DFT results

bare W(110) versus amorphous Si3N4 with 4.3 NH2 and 4.3 NH per nm², initial uptake of bis(cyclopentadienyl)dihydridomolybdenum after the inhibitor (dimethylamino)trimethylsilane (100 Pa; a layer with a one-molecule gap in each cell wherever it stays), precursor at 10 Pa
functional: transition-state theory on optB88-vdW//r2SCAN+rVV10 (no better than guessing on published processes)
remark: r2SCAN+rVV10 missed its lab check on sticking probabilities; first steps on ideal surfaces, not a film's selectivity; one patch of a glass that a learned potential made; the slab has a lower form; this approach missed its lab check on selectivity; uptake on W(110) may be too high
log10 of the ratio of the uptake rate on W(110) to that on Si₃N₄ at 150 °C: 18.5
log10 of the ratio of the uptake rate on W(110) to that on Si₃N₄ at 250 °C: 16.1
log10 of the ratio of the uptake rate on W(110) to that on Si₃N₄ at 350 °C: 14.3

freestanding ZrO₂ membrane with (111) faces and 5 cation layers, derived from the polar oIII polymorph (Pca2_1), biaxially strained by +3%, positive and negative faces capped with OH⁻ and H⁺ respectively, 1 of each per 49 Å² cell, polar axis [001]
functional: r2SCAN+rVV10
remark: not checked against measurements; sensitive to the arrangement of H; the k-mesh can miss a band edge
χ (bulk CBM, P⁺ surface): 2.69 eV
depth of the bulk conduction band minimum below the vacuum level of the negative polar face: 1.90 eV